First-principles data

- Cs6SBr4 (space group R-3c): r2SCAN+rVV10 shear modulus 7 GPa, Young's modulus 16 GPa
- Nb₄AlC₂ (space group Cmcm): r2SCAN+rVV10 shear modulus 116 GPa, Young's modulus 296 GPa
- Cu2ZnSiTeSe3 (space group Cm): r2SCAN+rVV10 shear modulus 30 GPa, Young's modulus 79 GPa
- YSc₂N₃ (space group P-3m1): r2SCAN+rVV10 shear modulus 150 GPa, Young's modulus 360 GPa
- TbRu₂Ge₂ (space group I4/mmm): r²SCAN shear modulus 67 GPa, Young's modulus 175 GPa
- Sc₂OsAu (space group Fm-3m): r2SCAN+rVV10 shear modulus 44 GPa, Young's modulus 121 GPa
- Sc₄S (space group R-3m): r²SCAN shear modulus 36 GPa, Young's modulus 92 GPa
- La₃Ir₂ (space group R-3): r²SCAN shear modulus 14 GPa, Young's modulus 40 GPa
- perovskite InCrO₃: r2SCAN+rVV10 shear modulus 100 GPa, Young's modulus 261 GPa
- Ti₄VSi₃ (space group P-31m): r²SCAN shear modulus 100 GPa, Young's modulus 248 GPa
- Zr₅TaSi₄ (space group P4/mbm): r²SCAN shear modulus 103 GPa, Young's modulus 252 GPa
- KCuTe (space group P6₃/mmc): r²SCAN shear modulus 21 GPa, Young's modulus 52 GPa
- Rb₄SrI₆ (space group R-3c): r2SCAN+rVV10 shear modulus 7 GPa, Young's modulus 17 GPa
- Ba9In4H (space group I4/m): r2SCAN+rVV10 shear modulus 8 GPa, Young's modulus 22 GPa
- NiTi₂O₅ (space group Cmcm): r2SCAN+U shear modulus 75 GPa, Young's modulus 197 GPa
- MgCdS₂ (space group I-42d): r2SCAN+rVV10 shear modulus 18 GPa, Young's modulus 50 GPa
- Nb₈W (space group I4/mmm): r²SCAN shear modulus 26 GPa, Young's modulus 75 GPa
- RuPt₈Ga₇Sn₈ (space group F-43m): PBEsol shear modulus 28 GPa, Young's modulus 78 GPa
- MnFeGa₂ (space group P4/mmm): r²SCAN shear modulus 65 GPa, Young's modulus 165 GPa
- MnPt₇ (space group Fm-3m): r²SCAN shear modulus 72 GPa, Young's modulus 197 GPa
- WMoSi4 (space group P4/mmm): r²SCAN shear modulus 202 GPa, Young's modulus 468 GPa
- CeB4 (space group P4/mbm): PBEsol shear modulus 176 GPa, Young's modulus 404 GPa
- zinc-blende CdS (space group F-43m): r²SCAN shear modulus 17 GPa, Young's modulus 47 GPa [experiment: CdS (P63mc): shear modulus 15 GPa, Young's modulus 45 GPa]
- LaCoIn₄ (space group Cmcm): r²SCAN shear modulus 34 GPa, Young's modulus 87 GPa